DFT results

formula	system	theory	remark	Co 2p3/2 BE (vs. E_F, one-point calibration to experiment) [eV]
bare Co(0001)	surface Co atom (bonded to 9 Co, and to Ga of the adsorbate; level with the adsorbate-free surface's top heavy atom; one of 3 alike) beside the adsorbed product of the step GaMe3 → GaMe2* + Me*, coverage 1.19 per nm²	r2SCAN ΔSCF on r2SCAN+rVV10 geometries	its lab check passed, but had no case like this; its calibration, in a metal, may not carry over; the product may have lower forms; about the mean of a spin-split line	778.37
CoSi2(111) (bare, Si-Co-Si termination)	surface Co atom (bonded to 6 Si, and to Cl and W of the adsorbate; 0.5 Å below the adsorbate-free surface's top heavy atom) beside reacted WOCl4 (split into Cl2OW (on Co and Si), Cl (on Si) and Cl (on Co and Si)), areal coverage of 0.91 per square nanometer	PBEsol ΔSCF on r2SCAN+rVV10 geometries	its lab check passed, but had no case like this; its calibration, in a metal, may not carry over; other products may be lower	778.30